[DFT (PBE)] rhombohedral GaInAlScO6 (R3, No. 146) (remark: doubtful: it includes the strain energy of another functional's geometry): mixing enthalpy with respect to R3 Sc2InGaO6 and R3 Al2InGaO6 = -3.398 meV/atom